compound  space group  system  theory  remark  result
LaRuCoB2  I-4m2  (100) surface, 5.6 Å film  BEEF-vdW  doubtful: it includes the strain energy of another functional's geometry  surface formation energy 2.18 J/m²
Ca2GaBi4  I4/mmm  neutral Bi-site vacancy (V_Bi), 28-atom cell, from the pure elements  r2SCAN  doubtful  defect formation enthalpy ΔH_f 0.59 eV
(100)-oriented SrPtCuAs2 surface  P4/nmm  6.5 Å film  r2SCAN+SOC  -  theoretical band gap E_g 0.00 eV
Ca3V2O8  C2/m  Te substituting for Ca (site 2 of 2), 1 in 12  r2SCAN  -  ΔE_sub 7.86 eV
CdHgMg3Se5  Cm  -  r2SCAN  -  median energy of optical transitions 5.868 eV
(110)-oriented Ag2PdO2 surface  C2/m  11.3 Å film  r2SCAN  -  electron affinity (EA) 5.36 eV
Pd7Cu3  C2/m  neutral O in an interstitial position (O_i), 30-atom cell, Pd-rich  SOGGA  doubtful: it includes the strain energy of another functional's geometry  defect formation enthalpy ΔH_f 0.63 eV
InAlPAs  P-4m2  neutral Al-on-P antisite, 32-atom cell, from the pure elements  r2SCAN+D3(BJ)-ATM+SOC  doubtful  defect formation enthalpy ΔH_f 3.51 eV